DFT results

Formula	Space group	System	Method	Remark	Result
SrCuMnSe<sub>3</sub>	P2<sub>1</sub>/m	-	HSE	-	DOS near E<sub>F</sub> (about ±0.4 eV) 0.205 states/eV per atom; spin polarization near the Fermi level 89.43 %; largest single-site spin moment (m<sub>max</sub>) 4.161 Bohr magnetons
NbCoSi	F-43m	Ni<sub>Co</sub>, 1/16 substitution	EV93	doubtful: the moment doesn't fit the electron count, so bands are partly filled on this k-mesh	calculated largest gap near E<sub>F</sub> 0.854 eV; calculated HOMO-LUMO gap 0.000 eV